Simulation summary

## step in which adsorbed CH$_{3}$C(C)CHC(CH)CH$_{3}$ and adsorbed O react to give adsorbed CH$_{3}$C(CH)CHC(C)CH$_{2}$ and adsorbed OH on Ru(10$\bar{1}$5)
rev-vdW-DF2 results
TS C···H distance (bond cleavage): 1.44 angstrom
TS H···O distance (bond formation): 1.20 angstrom
rigid-slab imaginary frequency at the first-order saddle point, given as a positive number: 1437 cm^-1
q$_{ads}$(TS), net Bader charge: -1.73 e
ZPE correction to the forward barrier: -0.10 eV

## conversion of the ring species cyclo[CH$_{2}$CH$_{2}$CH$_{2}$CH$_{2}$CH]* to cyclo[CH$_{2}$CH$_{2}$CH$_{2}$CHCH]* with release of H* onto Rh(111)
rev-vdW-DF2 results
remark: the saddle is mainly another motion than the bond's breaking
TS C···H distance (bond cleavage): 1.16 angstrom
rigid-slab imaginary frequency at the first-order saddle point, given as a positive number: 118 cm^-1
q$_{ads}$(TS), net Bader charge: 0.02 e
ZPE correction to the forward barrier: -0.02 eV

## step in which adsorbed CH$_{3}$CH$_{2}$C(O)CHCHCCH and adsorbed O react to give adsorbed CH$_{3}$CHC(O)CHCHCCH and adsorbed OH on Mo(110)
rev-vdW-DF2 results
remark: the barrier may be too low, as DFT didn't follow the whole path
TS C···H distance (bond cleavage): 1.52 angstrom
TS H···O distance (bond formation): 1.13 angstrom
rigid-slab imaginary frequency at the first-order saddle point, given as a positive number: 793 cm^-1
q$_{ads}$(TS), net Bader charge: -2.97 e
ZPE correction to the forward barrier: -0.14 eV

## CH$_{3}$NC(CH$_{3}$)NCH$_{2}$* → CH$_{3}$NC(CH$_{3}$)NCH* + H* on Ni(111)
rev-vdW-DF2 results
TS C···H distance (bond cleavage): 1.62 angstrom
rigid-slab imaginary frequency at the first-order saddle point, given as a positive number: 865 cm^-1
q$_{ads}$(TS), net Bader charge: -0.55 e
ZPE correction to the forward barrier: -0.15 eV